Simulation summary

[HSE06] Rb2TeSeS4 (P1, No. 1) (remark: doubtful: it includes the strain energy of another functional's geometry): energy of mixing ΔE_mix (reference states: RbSeS2 and RbTeS2, both in space group P1) = -18.23 meV per atom